NaAgBaFeV2O8 (space group P3m1) was studied in MACE-MPA-0 (machine-learned potential) (remark: doubtful: the cell and its end members may not have kept one structure), where its mixing enthalpy with respect to P-3m1 Na2BaFeV2O8 and P-3m1 Ag2BaFeV2O8 equals 1.689 meV atom⁻¹.